First-principles data

CsVAs2S7 in C2, #5 / DFT-r2SCAN / ΔEf -0.60 eV atom⁻¹
Ge5Si in C2/m, #12 / DFT (LDA) (remark: doubtful: it includes the strain energy of another functional's geometry) / ΔEf 0.01 eV atom⁻¹
ordered Hf0.25Zr0.75Se3 in Cm, #8 / r²SCAN+rVV10 / ΔEf -1.23 eV atom⁻¹
CdSn5Se6 in C2/m / DFT (LDA) (remark: doubtful: it includes the strain energy of another functional's geometry) / ΔEf -0.41 eV atom⁻¹